DFT results

Formula; Symmetry; Theory; Result
La3CuSiS7; P63; r2SCAN; "largest linear electro-optic coefficient 1.01 pm/V; maximum electro-optic figure of merit n³r 16.1 pm/V; largest n³r divided by the dielectric constant along the field 1.02 pm/V"
BaAg2S2; P-3m1; r2SCAN; "highest phonon frequency ω_max 267 cm^-1; mean vibrational frequency 124 cm^-1; equivalent Debye temperature for the first phonon frequency moment 238 K; largest phonon DOS gap 35 cm^-1; zero-point vibrational energy 23.1 meV/atom; specific heat cv at 298 K 0.287 J/g·K"